A Ga-for-Sn substitution in γ-N4Sn3 (site at 0.12 0.12 0.12, multiplicity 8, Wyckoff letter a) was studied in r²SCAN with HSE06 band edges, where its number of unpaired electrons in the +3 charge state equals 2 and its number of unpaired electrons in the -1 charge state equals 0.00.
A (01-12)-oriented surface of rhombohedral La2Zn17 [R-3m, no. 166] (terminated by 3 Zn over 3 Zn and 2 Zn) was studied in r²SCAN, where its electron work function equals 4.09 eV.
Within HSE06, N on Te's site in AgCuZnSnTe4 [I-4] is found to have a (0/-) level relative to the valence band maximum of 0.06 eV and a (0/-) level's depth below the conduction band minimum of 0.38 eV.
Within r²SCAN with HSE06 band edges, a N-for-O substitution in monoclinic Ca2O8Zr3 [C2/m, no. 12] (4i, frac. coords. 0.1 0 0.41, growth conditions minimizing the defect's E_form) is found to have an E_form (E_F at midgap) of 1.56 eV.